Calculated properties

Within SevenNet-l3i5 (machine-learned potential), a neutral C interstitial in VSiC2 in P3m1 (32-atom cell, from the pure elements) is found to have a formation energy of 1.3 eV. ordered Si0.5Ge0.2Sn0.3 in No. 8 was studied in SCAN (remark: doubtful: it includes the strain energy of another functional's geometry), where its ΔEf equals 0.1 eV atom⁻¹.